{"formula": "SrMnF5", "sg": "C2/c", "case": "Br-on-F substitution (site 1 of 3), 1 in 20", "xc": "GAM", "remark": "not the ground state", "total spin magnetic moment of the cell [μB]": 16, "largest on-site spin moment [μB]": 3.818}
{"formula": "AlSnO3", "sg": "P-31m", "case": "Cd-on-Al substitution, 1 in 6", "xc": "r2SCAN", "total spin magnetic moment of the cell [μB]": 1, "largest on-site spin moment [μB]": 0.133}
{"formula": "spinel sodium tungstate", "case": "neutral Na vacancy, 28-atom cell", "xc": "PBEsol", "total spin magnetic moment of the cell [μB]": 0.999, "largest on-site spin moment [μB]": 0.088}
{"formula": "Na2ScCrSe4", "sg": "P2/m", "case": "S-on-Se substitution (next to 1 Cr, 3 Na and 2 Sc), 1 in 16", "xc": "r2SCAN+rVV10", "total spin magnetic moment of the cell [μB]": 12, "largest on-site spin moment [μB]": 3.067}
{"formula": "TaVO5", "sg": "Pnma", "case": "Hf substituting for V, 1 in 4", "xc": "PBEsol+U", "remark": "doubtful", "total spin magnetic moment of the cell [μB]": 0.151, "largest on-site spin moment [μB]": 0.029}
{"formula": "Mn2CoSb", "sg": "F-43m", "case": "neutral Co-on-Mn antisite (next to 4 Mn and 4 Sb), 32-atom cell", "xc": "LDA", "remark": "doubtful", "total spin magnetic moment of the cell [μB]": 34.01}
{"formula": "LaAuS2", "sg": "Pc", "case": "As-on-S substitution (next to 2 Au), 1 in 16", "xc": "TASK", "total spin magnetic moment of the cell [μB]": 0.999}
{"formula": "silver aluminum sulfide", "sg": "P3m1", "case": "Co-on-Ag substitution, 1 in 9", "xc": "PBEsol", "total spin magnetic moment of the cell [μB]": 2, "largest on-site spin moment [μB]": 1.709}